Calculated properties

With r2SCAN, we obtain for Ru migration by the vacancy mechanism in HfN (Fm-3m) (on N's site, paired with a vacancy of N, rich limits set by the pure elements or spontaneous vacancies, ignoring other compounds) (remark: this method missed its lab check; diffusion in real samples may be far faster) a diffusion activation energy at the equilibrium vacancy concentration under Hf-rich conditions of 3.07 eV and a diffusion activation energy at the equilibrium vacancy concentration under N-rich conditions of 3.96 eV.